Computed values

harmonic transition-state theory on RPBE//rev-vdW-DF2 predicts that N2H4* → 2 NH2* on acac-precovered Rh(111) (1.9 acac/nm²) (1.57 nm² cell, acac: acetylacetonate) (remark: any barrier to entering the layer is left out) has a log10 γ (reaction probability per gas-phase collision with the surface, no blocking by the layer, 300 °C) of -3.6.
harmonic transition-state theory on optB88-vdW//rev-vdW-DF2 gives AlH2I* dissociation to AlH2* + I* on the IrAl(110) surface exposing both Al and Ir (remark: the same calculation in rev-vdW-DF2 missed its lab check on barriers; the barrier may be far too high, as the path may not begin at the reactant's lowest pose; the saddle is mainly another motion than the bond's breaking) a log10 of the reaction probability per gas-surface collision at 300 °C of 0.0.
r2SCAN+rVV10 predicts that Fe adatom on free-standing graphene with a F-passivated six-atom pore (one ring missing), one F on each of the 6 rim atoms (remark: not checked against measurements; a trap on the path costs more to leave; assumes that the spin changes freely) has an out-of-plane migration barrier through the layer from the landing site of 0.74 eV.
rev-vdW-DF2 predicts that an ordered monolayer of the carboxylic acid C9H18O2 (R-COOH → RCOO* + H*, R = octyl, H* on a surface anion) on bare m-HfO2(-111) surface (4.58 molecules per square nanometre, with 2 in the computational cell) (remark: this kind of calculation missed its lab check; such tilts were far too large) has an average angle between the molecular tails and the surface normal of 43.5 deg.
r2SCAN with spin–orbit coupling + Boltzmann transport with a constant mean free path predicts that CaZn2Ge2 (I4/mmm) (r2SCAN structure) (remark: the same calculation in r2SCAN missed its lab check) has an apparent carrier conc. n_Hall at 295 K (from magnitude of avg. RH) of 5.65 ×10²² cm⁻³ and a μH(295 K) per nm of mean free path of 0.461 cm2/V·s.
ωB97M-V/SMD//B3LYP-D4 gives aqueous-phase Si–N bond cleavage by H2O, aided by H3PO4, in the SiO_xN_y model cluster Si(OSiH3)(NH2)2-NHSiH3 (extra explicit waters: 3, etchant: 1 M, mechanism: associative) (remark: this method missed its lab check) an electronic energy of the seventh transition state relative to the separated reactants (H transfer) of -89.3 kJ/mol, an electronic energy of the seventh intermediate relative to the separated reactants (adduct) of -97.7 kJ/mol, an electronic energy of the eighth transition state relative to the separated reactants (Si-N breaks) of -72.8 kJ/mol and an electronic energy of the post-reactive complex measured from the reactants at infinite separation of -158.8 kJ/mol.
r2SCAN-D4//ωB97X-D3(BJ) gives the gas-phase dissociation RuMe4 → RuMe3 + CH3 (remark: not checked against measurements) a bond dissociation energy (BDE) at 0 K of 2.61 eV.
ωB97M-V//ωB97X-D3(BJ) gives gaseous Sn(allyl)Me2 (name: (allyl)dimethyltin) (remark: not checked against measurements) an electron affinity (adiabatic) of 1.77 eV.
PBE0-D3(BJ)//ωB97X-D3(BJ) predicts that the gas-phase dissociation Si(NMe2)(OMe) → Si(NMe2) + OCH3 (remark: not checked against measurements) has a bond dissociation energy (BDE) at 0 K of 4.32 eV.
PBE0-D3(BJ)/SMD//B3LYP-D4 gives the aqueous-phase reaction of H3PO4 with SiH3–NHSiH3 (hydrogen-rich nitride or polysilazane cluster model) that breaks the Si–N bond (3 additional explicit waters, etchant concentration 1 mol/L, associative mechanism, alternative to the lowest-energy path located) (remark: this method missed its lab check; rough, as a constrained structure stands in for a saddle; ωB97M-V's Si-N barriers are far below those from measured etch rates) a ΔG‡ at 25 °C (maximum rise in G from the reactants or any prior minimum) of 64.3 kJ/mol.
ωB97M-V/SMD//B3LYP-D4 predicts that the aqueous reaction H2O + [BF(OH)3]⁻ → HF + [B(OH)4]⁻ (undissociated molecules at 1 mol/L in pure water, no explicit solvent) (remark: ωB97M-V favors borates' fluorination far too much, to judge by measurements; the continuum hydrates HF too weakly) has a G(products) − G(reactants) at 25 °C of 56.5 kJ/mol and a ΔE_rxn (electronic) of 64.0 kJ/mol.
transition-state theory on rev-vdW-DF2//r2SCAN+rVV10 predicts that the reaction Mo(cht)(CO)3 → Mo(cht)(CO)2* + CO (Mo(cht)(CO)3 = tricarbonyl(cycloheptatriene)molybdenum) at a full inhibitor layer of bis(dimethylamino)dimethylsilane (bound by SiMe2(NMe2)2 + H* → SiC4H12N* + C2H7N; 2.1 per nm²), less one molecule per cell, on amorphous SiO2 with 4.1 OH per nm² (1.45 nm² cell, gas at 10 Pa) (remark: not checked against measurements; a lower path may exist; an unconfirmed saddle; one patch of a glass that a learned potential made; the reference layer relaxed to a lower form; the slab has a lower form; with estimated vibrations) has an Arrhenius activation energy at 250 °C, relative to the adsorbed state of 1.87 eV, a log10 of the rate constant from the adsorbed state in s⁻¹ at 250 °C of -5.2, a decadic logarithm of the reverse reaction rate constant, k in s⁻¹, at 250 °C of 9.9 and a log10 of the reaction probability per surface collision at 250 °C of -17.7.